Calculated properties

dizirconium silicide (space group No. 140), zirconium-site vacancy (V_Zr) | DFT (PBEsol) (remark: the same calculation in r2SCAN missed its lab check on diffusion in compounds) | migration barrier (in the basal plane) 1.64 eV | activation energy of diffusion, formation plus migration (in the basal plane, stoichiometric crystal at 300 °C) 5.52 eV | migration barrier (along c) 1.64 eV | activation energy of diffusion, formation plus migration (along c, stoichiometric crystal at 300 °C) 5.52 eV